Calculated properties

| compound | symmetry | case | theory | remark | result |
|---|---|---|---|---|---|
| SrSiO$_3$ (strontium metasilicate) | Pm$\bar{3}$m | scandium incorporated on the strontium sublattice (ScSr), substituted fraction x = 1/8 | r2SCAN | doubtful: the moment doesn't fit the electron count, so bands are partly filled on this k-mesh | net spin moment of the cell 0.798 μB; largest spin moment on one atom 0.663 μB |
| Hf$_6$ZnSn$_2$ | P$\bar{6}$2m | (10$\bar{1}$0) slab, film thickness 13.2 Å | r2SCAN | - | surface energy 1.9 J/m² |
| In$_2$AlP$_2$As | Cm | neutral interstitial oxygen atom (O$_\text{i}$), pure-element reservoirs, 36-atom supercell | MACE-MPA-0 (machine-learned potential) | - | defect formation energy -2.4 eV |
| W$_8$Mo | I4/mmm | - | r2SCAN | - | volume 16 Å³ per atom |